We ran r²SCAN on HSE06 geometries on Pt on Ti's site in rutile TiO2 (space group P42/mnm) (charge -1, spin 1/2, about D2h symmetry, nucleus: Ti with 6 O at 1.91 to 2.01 Å, 2.95 Å from the atom with the most spin, mean of 2 alike) (remark: not checked against measurements) and found that its e²qQ/h of ⁴⁷Ti is 17.5 MHz.